formula	system	method	remark	E_seg at the most stable segregation site, relative to a substitutional site in bulk Al3Sc (negative if bound) [eV]
Co substituting for Al at the Σ5 (310)[001] symmetric tilt grain boundary in L12 Al3Sc	one solute atom per 1.06 nm²	RPBE	not checked against measurements	-1.28